First-principles data

optB88-vdW//rev-vdW-DF2 gives NHN on Ir(111) (remark: the same calculation in rev-vdW-DF2 missed its lab check) a ΔE_f [NH3(g)/H2(g) reference] of 1.49 eV.